PBEsol+DMFT at 600 K with U = 3 eV and J = 0.1 eV, paramagnetic gives tetragonal Sr2RuNbO6 [I4/m] (u: 3.0, j: 0.1, double counting: following, bands: pbesol, kelvin: 600) an Eg (DMFT, paramagnetic) of 0.0 eV, a DMFT quasiparticle mass enhancement m*/mb of 2.15, a γ per formula unit (DMFT) of 34.8 mJ/(mol K²), a maximum persistent local magnetic moment along one axis in the paramagnetic state (DMFT) of 0.66 μ_B and a maximum root-mean-square z component of the instantaneous local moment in DMFT of 1.34 μ_B. PBEsol+DMFT at 600 K with a fixed double counting, paramagnetic gives cubic CuZnCr4Se8 [F-43m] an Eg (DMFT, paramagnetic) of 0.0 eV, a maximum root-mean-square z component of the instantaneous local moment in DMFT of 3.43 μ_B and a long-lived local magnetic moment (DMFT) of 3.21 μ_B.